Calculations on CuHo₂Si₃ (Fmmm, #69) with r2SCAN yield a density of 7.23 g/cm³, an energy above competing phases of -41 meV/atom and a states at Fermi level of 0.25 per eV per atom.
Calculations on C₄O₂N₁₀ (P2₁/c, #14) with r2SCAN+rVV10 yield a density of 1.83 g/cm³, an energy above competing phases of 588 meV/atom and a cohesive energy of 4.98 eV/atom.